Calculated properties

r2SCAN+rVV10 run on FePtRhV [Pmmm] (remark: doubtful) finished: net magnetic moment = 0.4 μB/atom